DFT results

## Ru [P6_3/mmc], one phosphorus atom captured by a single vacancy, nearest neighbors of P: 12 Ru
RPBE on rescaled r2SCAN geometries results
remark: not checked against measurements; the small cell strains the interstitial, raising its energy
interstitial P–vacancy binding energy without zero-point correction (positive = attractive): 5.38 eV
zero-point-corrected vacancy binding energy E_bind of interstitial P (ZPE from r2SCAN, positive when binding is favorable): 5.46 eV

## NiSi [Pnma], one P atom captured by the Si monovacancy, 6 Ni and 2 Si around the phosphorus atom
PBEsol on rescaled r2SCAN geometries results
remark: not checked against measurements
interstitial P–vacancy binding energy without zero-point correction (positive = attractive): 4.52 eV
zero-point-corrected vacancy binding energy E_bind of interstitial P (ZPE from r2SCAN, positive when binding is favorable): 4.53 eV

## TiSi2 [Fddd], P trapped at a vacancy of Si, P next to 5 Ti and 9 Si
PBEsol on rescaled r2SCAN geometries results
remark: not checked against measurements; a lower, broken-up form of the interstitial isn't counted
interstitial P–vacancy binding energy without zero-point correction (positive = attractive): 5.65 eV
zero-point-corrected vacancy binding energy E_bind of interstitial P (ZPE from r2SCAN, positive when binding is favorable): 5.65 eV

## AlRu [Pm-3m], one P atom captured by the Ru monovacancy, 7 Ru and 4 Al around P, with one Al hop giving V_Al + Al_Ru
RPBE on rescaled r2SCAN geometries results
remark: not checked against measurements
interstitial P–vacancy binding energy without zero-point correction (positive = attractive): 4.31 eV
zero-point-corrected vacancy binding energy E_bind of interstitial P (ZPE from r2SCAN, positive when binding is favorable): 4.35 eV